Simulation summary

We ran r²SCAN + T-matrix on Cl on C's site in 3C-SiC [F-43m] (charge +3) (remark: not checked against measurements; the defect's scattering is probably a little low; a weak resonance can come from the cell's size) and found that its phonon frequency at the scattering resonance is 6.6 THz.
We ran HSE06-D3(BJ)//r²SCAN+rVV10 with a ωB97M-V cluster correction on the etch step (*O)3SiF + HCOOH(g) → (*O)2SiF(OCHO) + *OH (HCOOH breaking the Si-O back bond) on amorphous SiO2 with a surface OH density of 4.1 nm⁻² (at the Si that starts bonded to F at 1.59, O at 1.60, O at 1.61 and O at 1.63 Å, whose 1.63 Å bond breaks, 1.45 nm² cell) (remark: r2SCAN+rVV10 missed its lab check on barriers; one patch of a glass that a learned potential made; one site of one small amorphous model; the reference surface relaxed to a lower form; the surface is metastable, as it has a lower form) and found that its reaction barrier measured from the adsorbed initial state is 1.27 eV, its ETS (relative to separated reactants) is 0.47 eV and its reverse barrier is 1.33 eV.